{"compound": "Hf2Se6Zr", "system": "two-dimensional crystal", "method": "DFT-PBEsol", "E_vac − E_CBM [eV]": 5.10}
{"compound": "S5Se3Zr4", "system": "two-dimensional crystal, +1.6% in-plane biaxial strain", "method": "HSE06@PBE", "E_vac − E_CBM [eV]": 4.73}